- Al₉Ni₂Co₄ (R3, no. 146): r²SCAN density 4.932 g/cm³, mean distance to the nearest neighbour 2.407 Å, lattice constant a 6.905 Å, lattice constant c 14.58 Å, mean distance from Co to its 11 nearest neighbours 2.515 Å, mean distance from Ni to its 11 nearest neighbours 2.529 Å
- Ag₅Au₇ (C2/m, no. 12), (010) facet, t_film = 13.0 Å: HSE06 (remark: doubtful: it includes the strain energy of another functional's geometry) surface energy 1.0 J/m²